Simulation summary

Crystal	Space group	System	Method	Result
Sc3Mg2Cu2	Cmmm	-	r²SCAN	colour CIELAB (L*) 80; colour CIELAB (a*) 0.00; colour CIELAB (b*) 4; colour CIELAB (C*) 4
Al7CuY2	P4mm, #99	-	r²SCAN	interband ε2 (3 eV) 22; interband ε2 (5 eV) 6.1
YCaTe2	R-3m, #166	-	r2SCAN+rVV10	electrons per atom (filled shells, Y 4d) 2.2; electrons per atom (filled shells, Te 5s) 1.7; band centre from the Fermi level (filled shells, Te 5s) -12.68 eV; electrons per atom (filled shells, Te 5p) 4.9; band centre from the Fermi level (filled shells, Te 5p) -4.31 eV
BaAgAs	I41md	-	r2SCAN+rVV10	formation energy -0.91 eV per atom
TiGeSi	Cmcm, #63	-	r²SCAN	states at the Fermi level per eV per atom of its element (Ti 3d) 0.51; states at the Fermi level per eV per atom of its element (Ge 4s) 0.004; states at the Fermi level per eV per atom of its element (Ge 4p) 0.057; states at the Fermi level per eV per atom of its element (Si 3p) 0.074
Ga2AuBa2	C2/c, #15	-	r²SCAN	nearest neighbours (Ga–Ga) 2.62 Å; nearest neighbours (Au–Ga) 2.68 Å; nearest neighbours (Ba–Ga) 3.41 Å
ThAg3I8	R-3m, #166	-	r2SCAN+rVV10	nearest neighbours (Ag–I) 2.88 Å; nearest neighbours (Th–I) 3.07 Å
C6H13Cl2NO2PtS	P-1, #2	-	r2SCAN+rVV10	nearest neighbours (N–H) 1.03 Å; nearest neighbours (H–C) 1.08 Å; nearest neighbours (N–O) 1.44 Å; nearest neighbours (O–S) 1.48 Å; nearest neighbours (N–Pt) 2.06 Å; nearest neighbours (Pt–Cl) 2.31 Å
BaRhPdSn2	I-4m2	119Sn Mössbauer spectrum	r²SCAN	isomer shift against CaSnO3 or SnO2 (Sn) 1.90 mm/s; quadrupole splitting (Sn) -1.01 mm/s; field gradient Vzz (Sn) 11.4 ×10²¹ V/m²; field gradient's asymmetry (Sn) 0.64
TaW14Mo	Cmmm	-	r²SCAN	resistivity times mean free path along worst axis 10.5 ×10⁻¹⁶ Ω m²
Ga4CuIr2Sr	R-3m, #166	-	r²SCAN	bulk modulus 89 GPa
PbPdY	P-62m, #189	-	r²SCAN	states at the Fermi level per eV per atom of its element (Y 4d) 0.39; states at the Fermi level per eV per atom of its element (Pd 4d) 0.11; states at the Fermi level per eV per atom of its element (Pb 6s) 0.032; states at the Fermi level per eV per atom of its element (Pb 6p) 0.23
PdY6Se5	C2/m, #12	-	r²SCAN	shear modulus 43.5 GPa; Young's modulus 109 GPa; Poisson ratio 0.25; density 5.92 g/cm³; hydrostatic bulk modulus 72.2 GPa; universal anisotropy index 0.80
MnIn5Br8	R3m	-	r2SCAN+U+rVV10	site moments (Mn) 4.39 μB
ZnCu2La	R-3m, #166	-	r²SCAN	shear modulus 29.6 GPa; Young's modulus 78.6 GPa; Poisson ratio 0.33; density 7.13 g/cm³; hydrostatic bulk modulus 74.8 GPa; universal anisotropy index 0.40
ZnBiRbS3	P2_1/m, #11	-	r2SCAN+rVV10	mean Bader basin volume (Rb) 27.4 Å³; mean Bader basin volume (Bi) 22.4 Å³; mean Bader basin volume (Zn) 13.1 Å³; mean Bader basin volume (S) 31.8 Å³